First-principles data

[HSE] 4H-silicon carbide, gold incorporated on the silicon sublattice (Au_Si), 4H polytype, charge 0, spin 3/2, on the hexagonal site of Si, about C3v symmetry, nucleus: C with 4 Si at 1.87 to 1.89 Å, 4.8 Å from the atom with the most spin, mean of 3 alike: A(¹³C) principal value (smallest in magnitude) = 2.97 MHz, A(¹³C) principal value (second largest in magnitude) = 3.02 MHz, ¹³C hyperfine tensor eigenvalue with the largest absolute value = 6.00 MHz, core contribution to A_iso(¹³C) = -0.91 MHz
[HSE] C [Fd-3m], Mg on C's site next to O on C's site, charge +1, spin 3/2, about Cs symmetry, nucleus: C with 3 C at 1.49 to 1.50 Å and 1 Mg at 2.35 Å, with the most spin (remark: the ground state is unsure): A(¹³C) principal value (smallest in magnitude) = 20.5 MHz, A(¹³C) principal value (second largest in magnitude) = 20.9 MHz, ¹³C hyperfine tensor eigenvalue with the largest absolute value = 96.7 MHz, core contribution to A_iso(¹³C) = -30.2 MHz